Calculated properties

According to PBE0, ordered Sr$_2$ZnSb$_{0.5}$As$_{0.5}$Bi [No. 8] (remark: doubtful: the cell and its end members may not have kept one structure) has an excess enthalpy over a mechanical mixture of Cmc21 Sr$_2$ZnAsBi and Cmc21 Sr$_2$ZnSbBi of 5.790 meV per atom.